DFT results

wurtzite AlN with Be on 16.7% of the cation sites and Ge on 16.7% of the cation sites, stress-free, one quasi-random Al32Be8Ge8N48 cell by HSE06 (remark: this method missed its lab check) → calculated band gap (counting any defect levels) 4.37 eV
hexagonal GaN (layered, basal planes fixed flat) with 6.25% Mg cation-site occupancy and a compensating N-site vacancy fraction of 2.08%, stress-free, one quasi-random Ga45Mg3N47 cell by r2SCAN (remark: the same calculation in HSE06 missed its lab check) → calculated band gap (counting any defect levels) 0.92 eV
MgO in the B1 (NaCl) phase, (001) film clamped to the lattice of VN, space group I4/mmm by DD-PBE0 on r²SCAN+rVV10 geometries (remark: not checked against measurements) → calculated band gap 8.42 eV
bismuth-doped HfO<sub>2</sub> in the polar Pca2_1 phase, Bi on 12.5% of cation sites with compensating V_O on 3.12% of O sites, stress-free, one quasi-random Hf28Bi4O62 cell by HSE06 on r²SCAN+rVV10 geometries (remark: not checked against measurements) → calculated band gap (counting any defect levels) 3.68 eV
scandium-doped Hf<sub>0.5</sub>Zr<sub>0.5</sub>O<sub>2</sub> in the polar Pca2_1 phase, Sc on 6.25% of cation sites with compensating V_O on 1.56% of O sites, (001) film at -1% biaxial strain, one quasi-random Hf15Zr15Sc2O63 cell by HSE06 on r²SCAN+rVV10 geometries (remark: not checked against measurements) → calculated band gap (counting any defect levels) 5.03 eV
scandium-doped wurtzite GaN (41.7% of cation sites), (0001) film at +1% biaxial strain, one quasi-random Ga28Sc20N48 cell, lowest unconstrained path found for polarization reversal in 48 formula units by HSE06 on r²SCAN+rVV10 geometries → calculated band gap (at the transition state) 3.35 eV
wurtzite GaN with B on 4.17% of the cation sites, (0001) film at -1% biaxial strain, one quasi-random Ga46B2N48 cell by HSE06 on r²SCAN+rVV10 geometries (remark: this method missed its lab check) → calculated band gap (counting any defect levels) 3.42 eV
wurtzite AlN with Ca on 4.17% of the cation sites and Sn on 4.17% of the cation sites, stress-free, one quasi-random Al44Ca2Sn2N48 cell by HSE06 (remark: this method missed its lab check) → calculated band gap (counting any defect levels) 4.41 eV
tetragonal ZrO<sub>2</sub> in P42/nmc with Ge at 3.12% of the cation sites and uncompensated O vacancies at 3.12% of the O sites, stress-free, one quasi-random Zr31GeO62 cell by PBEsol (remark: not checked against measurements) → calculated band gap (counting any defect levels) 1.27 eV
wz-AlN:Zn,V with 25% Zn and 12.5% V as percentages of all cation sites, stress-free, one quasi-random Al30Zn12V6N48 cell by HSE06 on r²SCAN+rVV10 geometries (remark: this method missed its lab check) → calculated band gap (counting any defect levels) 0.93 eV
Ga<sub>2</sub>Se<sub>3</sub> monolayer in the α-In<sub>2</sub>Se<sub>3</sub> structural family, at +4% biaxial strain, relaxed from a polar start, fourfold metal below and sixfold above by LDA (remark: not checked against measurements) → calculated band gap 0.72 eV
anatase-phase TiO<sub>2</sub>, (001) film strained 50% of the way to the lattice of SrRuO3, space group I41/amd by PBEsol (remark: not checked against measurements) → calculated band gap 1.98 eV